First-principles data

Formula, Symmetry, Method, Average Bader volume per Hf atom [Å³], Average Bader volume per Pd atom [Å³], Average Bader volume per Cu atom [Å³], Average Bader volume per P atom [Å³]
Cu1 Hf4 P2 Pd1, "Pm, No. 6", r²SCAN, 14.5, 21.5, 17.2, 19.8